First-principles data

r²SCAN+rVV10 predicts that the reaction Nb-O + HF → Nb-F + H-O of one molecule with one Nb-O bond in non-crystalline Nb2O5 (one Nb–O bond, d = 3.99 Å, picked to give a low TS energy, attacked Nb with CN(O) = 6, leaving O with CN(Nb) = 2, angles to the bond 55° and 167°, before the molecule approaches) (remark: a learned potential made the glass) has a q_Bader(attacked Nb) of 2.81 e and a leaving O Bader charge of -1.05 e.
r²SCAN gives a Zn atom (bonded to 4 O at 1.95 to 2.16 Å) in amorphous In-Zn oxide (In:Zn = 1:3) (defect-free, quenched sample 5) (remark: such values missed their lab check; a learned potential made the glass) a ⁶⁷Zn C_Q of 25.9 MHz and an electric field gradient asymmetry parameter of 0.49.
r²SCAN gives an O atom (bonded to 4 In; 3.15 Å from the defect) at an O vacancy with one H 2.9 Å away (charge -1; as H on metal; the missing O was bonded to 3 In and 1 Zn; the metals nearest to the vacant site are In at 1.9 Å, In at 2.1 Å, Zn at 2.2 Å, In at 2.2 Å and In at 3.6 Å) in amorphous In-Ga-Zn-O (In:Ga:Zn = 4:1:1) (remark: such values missed their lab check; a learned potential made the glass; it may ionize in a larger cell; metals trap two of the electrons, and in HSE06 such forms are almost never as stable as charge +1; the sign means little, as η is near 1) an electric quadrupole coupling constant C_Q of the O-17 nucleus of -1.34 MHz and an electric field gradient asymmetry parameter of 0.92.
HSE predicts that Re on Ga's site in β-Ga2O3 (C2/m) (on the Ga site with 4 O neighbours at a mean 1.84 Å, net spin 0 μB at charge +4 and 1 μB at charge +3, in a metastable form at charge +3) (remark: one vibration describes it poorly; the host also self-traps holes; such barriers missed their lab check, and real ones can be far lower) has an E_b,p (classical, CC diagram, q = +3 before capture) of 0.05 eV and a Marcus barrier height for hole trapping at the defect with charge +3 of 0.04 eV.
r²SCAN predicts that a Ga atom (bonded to 4 O; 3.32 Å from the defect) at an O vacancy holding one H (charge -1; as H on metal; the missing O was bonded to 3 Ga; nearest metals Ga at 1.5 Å, Ga at 1.5 Å, Ga at 1.8 Å, Ga at 3.3 Å and Ga at 3.5 Å) in a-Ga-Zn-O (cation ratio Ga:Zn = 5:1) (remark: such values missed their lab check; a learned potential made the glass; metals trap two of the electrons) has a quadrupole interaction constant C_Q of the ⁷¹Ga nucleus of 27.2 MHz and an electric field gradient asymmetry parameter of 0.69.
r²SCAN+rVV10 on r²SCAN geometries gives an added Mg atom in a-ZrSiO4 (charge: +2, configurational average over supercells) (remark: not checked against measurements; a learned potential made the glass) an energy barrier to migrate 10 Å from the most stable site of 1.93 eV.
r²SCAN predicts that C on Si's site next to Ge on Si's site in β-Si3N4 (P63/m) (net spin 1 μB at charge -1 and 0 μB at charge -2) (remark: such values missed their lab check) has a structural relaxation energy of the q = -1 state from the atomic positions of the q = -2 state of 1.81 eV, an electron–phonon coupling strength (Huang–Rhys factor) in charge state -1, from the geometry of charge state -2 of 33, an effective harmonic phonon energy of the q = -1 potential energy curve in the -1/-2 configuration coordinate diagram of 52 meV, a structural relaxation energy of the q = -2 state from the atomic positions of the q = -1 state of 1.33 eV, an electron–phonon coupling strength (Huang–Rhys factor) in charge state -2, from the geometry of charge state -1 of 17 and an effective harmonic phonon energy of the q = -2 potential energy curve in the -1/-2 configuration coordinate diagram of 71 meV.
HSE predicts that a substitutional Pt impurity (Pt_C) in cubic diamond (C) (charge +1, spin 1/2, about C3v symmetry, nucleus: Pt with 7 C at 1.86 to 2.52 Å, part of the defect, 1.86 Å from the atom with the most spin) (remark: transition-metal guests' couplings missed their lab check; much of the isotropic part may be the PAW potential's error; the orbital term is left out, and may be large) has an isotropic hfcc for ¹⁹⁵Pt of -178 MHz.
r²SCAN on r²SCAN+rVV10 geometries gives an O atom (bonded to 2 O) of intact adsorbed O3 on aminated monoclinic HfO2(001), with 3.8 bridging NH2 and 3.8 bridging OH per nm² (coverage 0.95 per nm²) (remark: the surface is metastable, as it has a lower form; at best metastable, as a reacted form is lower; a bond of the surface opens) a net Bader charge of the oxygen atom in the ground state of -0.06 e.
HSE06 on r²SCAN geometries predicts that an In atom (bonded to 6 O; to 5 O without the defect; 3.92 Å from the defect) at an O vacancy (charge 0; the missing O was bonded to 2 In and 1 Zn; nearest metals In at 1.9 Å, Zn at 2.3 Å, Zn at 2.6 Å, In at 2.7 Å and Zn at 3.2 Å) in amorphous In-Ga-Zn-O (In:Ga:Zn = 2:1:2) (remark: such values missed their lab check, which had only other elements; a learned potential made the glass; it may ionize in a larger cell) has a quadrupole coupling constant C_Q of ¹¹⁵In of 215 MHz.
HSE06+D3(BJ) predicts that an O vacancy with added Cl near the interface of amorphous Al2O3 on monolayer MoS2 (1.5 Å into the amorphous Al2O3 from interface 1) (remark: one site in one model; shallow levels aren't counted) has a stable net charge for a Fermi energy anywhere between the band edges of the MoS2 monolayer of 1 e.
r²SCAN+rVV10 gives InMe3 adsorbed on α-quartz SiO2(10-10) with 7.6 vicinal silanols per nm² (undissociated, 0.76 molecules/nm²) a shortest bond length between an In atom of the adsorbate and an O atom of the surface of 2.38 Å and a largest In-C bond length change upon adsorption of 0.019 Å.
RPBE//r²SCAN+rVV10 predicts that the reaction HF(g) → HF(surface, split or whole) on hydroxylated monoclinic ZrO2 (001) surface with 7.5 bridging OH/nm², after uptake of 0.9 HF/nm² (simulation cell with a 1.07 nm² cross-section parallel to the surface) (remark: not checked against measurements) has a mean energy of reaction for building up this coverage from zero of -0.85 eV.
RPBE + harmonic transition-state theory on rescaled rev-vdW-DF2 geometries and vibrations predicts that inward phosphorus diffusion at Al3Ti(110) (Al-terminated) (1.4 P atoms per nm², from the lowest-energy adsorption site to the lowest-energy subsurface site at depth ≤ 2.15 Å) (remark: not checked against measurements; the saddle leads to a state with a displaced host atom) has a log₁₀(k/s⁻¹) at 200 °C of -9.2, a log₁₀(k/s⁻¹) at 300 °C of -5.4 and a log₁₀(k/s⁻¹) at 400 °C of -2.8.
rev-vdW-DF2 gives the band of the antisymmetric C-H stretch of CH3 bonded to C (4 modes per cell) at the reacting site before the step ZnEt* → Zn* + Et* (earlier: ZnEt2 dissociates at its bond to Et) on Ru(0001) (clean) (cell covering 1.0 square nanometres) (remark: not checked against measurements) an infrared band strength per cell for out-of-plane polarisation of 19 km/mol.
HSE predicts that a Ta-on-Ge substitution (Ta_Ge) in Ge4SeS3 (No. 2) (ordered alloy, Wyckoff position 2i, coordinated by 3 S at an average distance of 2.44 Å) has a minimum Ta–S interatomic distance in charge state +3 of 2.26 Å, a Ta dopant offset from the lattice site at q = +3 of 0.79 Å, a minimum Ta–S interatomic distance in charge state +2 of 2.34 Å, a Ta dopant offset from the lattice site at q = +2 of 0.62 Å, a minimum Ta–S interatomic distance in charge state +1 of 2.39 Å and a Ta dopant offset from the lattice site at q = +1 of 0.76 Å.
G0W0@ωB97X-D3(BJ)//ωB97X-D3(BJ) predicts that gaseous Mo(C2H4)(CO)2 (name: dicarbonyl(ethylene)molybdenum) (remark: not checked against measurements) has a binding energy of occupied level 1 counted down from the HOMO, degenerate levels counted once of 7.3 eV, a binding energy of occupied level 2 counted down from the HOMO, degenerate levels counted once of 7.7 eV, a binding energy of occupied level 3 counted down from the HOMO, degenerate levels counted once of 8.1 eV, a binding energy of occupied level 4 counted down from the HOMO, degenerate levels counted once of 10.6 eV, a binding energy of occupied level 5 counted down from the HOMO, degenerate levels counted once of 12.7 eV and a binding energy of occupied level 6 counted down from the HOMO, degenerate levels counted once of 13.7 eV.
r²SCAN+rVV10 predicts that anatase TiO2 co-doped with 1 Er substituting for Ti and 1 interstitial H per 16 formula units (lowest-energy configuration found, zero stress, space group Pm, axes of the ideal anatase cell with a ≤ b) (remark: not checked against measurements) has a lattice parameter a of 3.796 Å, a lattice constant b of 3.797 Å, a unit-cell edge length c of 9.695 Å, a V/Z of 34.93 Å^3 and a maximum lattice angle deviation from 90° of 0.3 deg.
HISS predicts that an Al vacancy near the SiO2/Al0.25Ga0.75N interface, polar faces of Al0.25Ga0.75N (Al0.25Ga0.75N side of interface 2, the N-face (000-1) of Al0.25Ga0.75N facing SiO2, 3.9 Å in, 4 N neighbours) (remark: one site in one model; not converged with the cell's size; the same calculation in HSE06 missed its lab check) has a thermodynamic charge-state transition energy (0/-2) from the valence band top of Al0.25Ga0.75N of 2.11 eV.
HSE predicts that the Ge–vacancy complex (Ge_Al–V_Al) in alpha-Al2O3 (energetically preferred configuration in each charge state) (remark: the supercell may bias an open shell's anisotropy; not checked against measurements) has a lowest principal value of the defect elastic dipole, q = -1, Fermi energy at the valence-band maximum (expansion positive) of 4.1 eV, a middle eigenvalue of the elastic dipole tensor, charge state -1, E_F at the valence band maximum (positive for lattice expansion) of 7.6 eV and a largest principal value of the elastic dipole tensor in charge state -1 with the Fermi level at the VBM (positive for lattice expansion) of 9.5 eV.
PBEsol on HSE06 geometries predicts that the B–Ge complex (B_C–Ge_Si) in 4H-SiC (4H polytype, charge +1, spin 1, on the hexagonal site of Si and the quasi-cubic site of C, about C1 symmetry, nucleus: Si with 3 C at 1.88 to 1.89 Å and 1 B at 1.93 Å, 1.93 Å from the atom with the most spin) (remark: the ground state is unsure) has a local spin population from Voronoi analysis of 0.009 electrons.
ωB97M(2)//PBE0-D3(BJ) gives the gas-phase reaction CH3CH2N(CH3)CH3 → N(CH3)2 + C2H5 a reaction enthalpy at 298 K of 333.0 kJ/mol.
BEEF-vdW on rev-vdW-DF2 geometries gives an ordered monolayer of the phosphonic acid C4H11O3P (R-PO(OH)2 → RPO3H* + ½ H2, R = butyl) on unmodified rhodium (111) (coverage 4.6 molecules nm⁻², 2 per surface cell) (remark: this kind of calculation missed its lab check; such changes were mostly too negative) a coating-induced work function change of -1.34 eV.
r²SCAN predicts that an O vacancy in amorphous In-Ga-Sn-Zn oxide (In:Ga:Sn:Zn = 2:1:1:2) (24 sampled electron trap sites, E_F at the CBM) (remark: a learned potential made the glass; not checked against measurements) has a fraction of sites with stable charge state +2 of 92 % and a fraction of sites with stable charge state 0 of 8 %.
PBEsol on HSE06 geometries gives Pt on Si's site next to Sn on Si's site in diamond cubic Si (Fd-3m) (charge -1, spin 1/2, about C1 symmetry, nucleus: Si with 4 Si at 2.31 to 2.36 Å, 3.88 Å from the atom with the most spin) (remark: not a gapped ground state in this method; sensitive to the k-mesh) a local spin population from Voronoi analysis of 0.010 electrons.
HSE06-D3(BJ)//r²SCAN+rVV10 with a ωB97M-V cluster correction predicts that the etch step (*Ge)(*GeH)2Ge• + CCl4(g) → (*Ge)(*GeH)2GeCl + CCl3(g) (the dangling bond taking Cl from CCl4) on Ge(110), with one H on each top Ge atom (1.36 nm² cell) (remark: r2SCAN+rVV10 missed its lab check on barriers; semilocal DFT tends to lower or remove radicals' barriers) has an energy barrier from the adsorbed reactants to the transition state of 0.12 eV, a transition state energy E_TS referenced to the free reactants of -0.20 eV, an energy barrier for the back reaction from the adsorbed product complex of 0.97 eV and an effective barrier (largest energy rise from an earlier to a later state along the pathway, including desorption) of 0.29 eV.
G0W0@r²SCAN + r²SCAN relaxation energies predicts that a Pd-on-Y substitution (Pd_Y) in YAG (Al5Y3O12) (No. 230) (remark: less sure for a partly filled d or f shell; the host's gap may be too narrow; not converged with the cell's size; not checked against measurements) has a transition level ε(+/0) measured from the VBM of 1.83 eV.
LAK on r²SCAN geometries predicts that an O atom (bonded to 1 In and 2 Ga; 3.07 Å from the defect) at an O vacancy with two H 4.2 and 7.2 Å away (charge +2; as one H on metal and a hydroxyl; the missing O was bonded to 3 Ga; the metals nearest to the vacant site are Ga at 1.9 Å, Ga at 2.2 Å, Ga at 2.3 Å, Ga at 3.0 Å and Ga at 3.0 Å) in a-In-Ga-O (cation ratio In:Ga = 1:5) (remark: such values missed their lab check; a learned potential made the glass) has an electric quadrupole coupling constant C_Q of the O-17 nucleus of 5.12 MHz.
RPBE//r²SCAN+rVV10 gives the reaction InCH3(g) + H* → InH(CH3)* (insertion in a surface bond) at a surface Al atom on H-passivated AlN(0001) (H on 3 of every 4 surface atoms, 1.00 nm² slab cell) (remark: not checked against measurements; other bonds change too) an energy of reaction, from isolated reactants to product of -1.57 eV.
r²SCAN+rVV10 gives tetragonal Hf0.5Zr0.5O2 in P42/nmc with Mg at 3.12% of the cation sites, compensating O vacancies at 1.56% and non-compensating O vacancies at 1.56% of the O sites (no applied stress, one SQS realization with cell contents Zr16Hf15MgO62) an effective coordination number of oxygen of 3.3 and an average bond length of O of 2.141 Å.
PBEsol with a finer k-mesh on r²SCAN+rVV10 geometries predicts that FE Hf0.5Zr0.5O2(001) (Pca2_1) between Si-terminated CoSi2(001) plates with no voltage across them (8 cation planes thick, ordered alloy, fluorite-type CoSi2 strained to fit the film, abrupt single-domain model, polarization counted from cubic fluorite, with 1/2 O removed and 1/2 F added for each outermost cation at its top interface, at the top electrode) (remark: the same calculation in r2SCAN+rVV10 missed its lab check; the electrode is strained by up to 5.1%; includes any change in the interface's bonding) has a change in electron Schottky barrier height on polarization reversal (P away from minus toward the electrode) of -0.66 eV.
LC-ωPBE-D3(BJ)/SMD//B3LYP-D4 predicts that the reaction of SiH2F-SiH3 (a silicon cluster model) with H3O⁺ in water that hydrolyzes the Si–Si bond (3 added explicit waters, c(etchant) = 1 mol/L, along the associative path) (remark: this method missed its lab check; probably too high, as the hydronium must stay beside the bond) has an activation free energy at 25 °C (largest rise from the reactants or any earlier minimum) of 164.0 kJ/mol and a log10(k_Eyring/s⁻¹) per bond at 25 °C with 1 mol/L etchant of -15.9.